Calculations on CH2 adsorbed on Ir(111) precovered with 1.9 (Cp) per nm² (1.61 nm² cell) with rev-vdW-DF2 (remark: an adsorbed state may be short-lived; the layer has a lower arrangement that the search missed) yield a smallest bond length between C of the adsorbate and Ir of the surface of 2.08 Å and an intra-adsorbate C–H bond length of 1.10 Å.